{"compound": "TaAl₃", "space_group": "I4/mmm", "system": "D0₂₂ type, tensile loading along [001] superimposed on 4 GPa hydrostatic pressure held fixed, remaining stresses relaxed, stress and strain referred to the pressurized reference state", "method": "r2SCAN", "remark": "past the first instability in r2SCAN", "shortest Ta-Al distance (among the unstrained crystal's neighbours, at the highest stress) [Å]": 2.63, "longest Ta-Al distance (among the unstrained crystal's neighbours, at the highest stress) [Å]": 3.22, "shortest Al-Al distance (among the unstrained crystal's neighbours, at the highest stress) [Å]": 2.63, "longest Al-Al distance (among the unstrained crystal's neighbours, at the highest stress) [Å]": 3.22}